Calculations on the La-Mg-Zn compound La2MgZn6 in P-3m1, #164 with DFT-r2SCAN yield a bulk modulus K of 60 GPa.
With DFT-r2SCAN, we obtain for the Y-Zn-Al compound Y2Zn12Al5 in R-3m, #166 a bulk modulus K of 90 GPa.
Calculations on CrB-type NdPt with DFT-r2SCAN yield a bulk modulus K of 100 GPa.
Calculations on NbIr3 in P63/mmc with DFT-r2SCAN yield a bulk modulus K of 338 GPa.